First-principles data

When PtHf₂S₄Se₂ (No. 8) is calculated with rev-vdW-DF2, the atomic volume is 21.6 Å³/atom. When ScBiS3 (R3c) (+1% biaxial strain in the (0001) plane) is calculated with DFT-HSE06, the atomic volume is 24.2 Å³/atom.